## Ta2NbWSe8 [P-1]
DFT (PBE) results
volume: 22.0 Å³/atom

## Ga12P6As3BiSb2 [P1]
DFT (PBE) results
remark: doubtful: it includes the strain energy of another functional's geometry
energy of formation: -0.25 eV/atom